Calculated properties

Within r²SCAN, a WNi4 contact on O-terminated diamond(001) is found to have an interfacial energy per unit area (γ_int) of -0.96 J/m².